DFT results

Task: estimate the r²SCAN result for As1 Br2 Cl1 Zn3 [No. 6].
Answer: crystal density 4.069 g cm⁻³, mean NN distance 2.394 Å, length of lattice vector a 6.650 Å, b-axis length 4.096 Å, c-axis lattice parameter 6.989 Å and β (conventional cell) 90.85 deg

Q: What does r²SCAN give for CaPtZn2 [P4/mmm]?
A: The crystal density is 8.483 g cm⁻³, the mean NN distance is 2.853 Å, the length of lattice vector a is 4.034 Å, the c-axis lattice parameter is 4.401 Å and the mean bond length between the Zn site and its 12 nearest neighbours is 2.941 Å.

Task: estimate the r²SCAN result for Bi2 Na1 Rb1 Se4 [No. 5].
Answer: crystal density 5.308 g cm⁻³, mean NN distance 2.833 Å, length of lattice vector a 8.976 Å, b-axis length 9.336 Å, c-axis lattice parameter 7.457 Å and β (conventional cell) 122.5 deg

Task: estimate the GGA-PBEsol result for Al3 As2 Ga1 N2 [No. 35].
Answer: crystal density 4.317 g cm⁻³, mean NN distance 2.085 Å, length of lattice vector a 6.960 Å, b-axis length 7.178 Å, c-axis lattice parameter 5.060 Å and mean first-shell distance ⟨R⟩ for the Al site 2.069 Å

Task: estimate the r²SCAN result for Ba3 Si16 Sr5 [No. 6].
Answer: crystal density 3.260 g cm⁻³, mean NN distance 2.699 Å, length of lattice vector a 8.950 Å, b-axis length 6.560 Å, c-axis lattice parameter 11.27 Å and β (conventional cell) 90.11 deg

Task: estimate the GGA-PBEsol result for Al3 Fe4 Ge1 [No. 229].
Answer: crystal density 6.867 g cm⁻³, mean NN distance 2.455 Å, length of lattice vector a 5.670 Å, avg. distance from Al to its 8 NNs 2.455 Å and avg. distance from Ge to its 8 NNs 2.455 Å

Task: estimate the GGA-PBEsol result for Al2 Ni1 Rh1 [No. 51].
Answer: crystal density 7.153 g cm⁻³, mean NN distance 2.497 Å, length of lattice vector a 4.160 Å, b-axis length 2.892 Å, c-axis lattice parameter 8.319 Å and shortest interatomic distance involving Rh 2.533 Å

Q: What does r²SCAN give for Ge1 Ti1 Zr1 [No. 129]?
A: The crystal density is 6.464 g cm⁻³, the mean NN distance is 2.741 Å, the length of lattice vector a is 3.828 Å, the c-axis lattice parameter is 7.422 Å and the shortest interatomic distance involving Ti is 2.707 Å.

Task: estimate the HSE result for CsK2Cl3 [P-3m1].
Answer: crystal density 2.471 g cm⁻³, mean NN distance 3.251 Å, length of lattice vector a 4.635 Å, c-axis lattice parameter 11.46 Å and mean bond length between the Cl site and its 6 nearest neighbours 3.292 Å

Q: What does r²SCAN give for Al1 Ga3 O6 [No. 8]?
A: The crystal density is 5.341 g cm⁻³, the mean NN distance is 1.833 Å, the length of lattice vector a is 12.20 Å, the b-axis length is 3.019 Å, the c-axis lattice parameter is 5.768 Å and the β (conventional cell) is 103.6 deg.

Task: estimate the GGA-PBEsol result for Lu1 Sc1 Se2 [No. 166].
Answer: crystal density 7.640 g cm⁻³, mean NN distance 2.724 Å, length of lattice vector a 3.876 Å, c-axis lattice parameter 18.94 Å and mean bond length between the Lu site and its 6 nearest neighbours 2.768 Å

Q: What does r²SCAN give for Ag1 Cu1 Ni1 Sn1 Te4 [No. 82]?
A: The crystal density is 6.247 g cm⁻³, the mean NN distance is 2.564 Å, the length of lattice vector a is 6.114 Å, the c-axis lattice parameter is 12.22 Å and the mean bond length between the Ni site and its 4 nearest neighbours is 2.473 Å.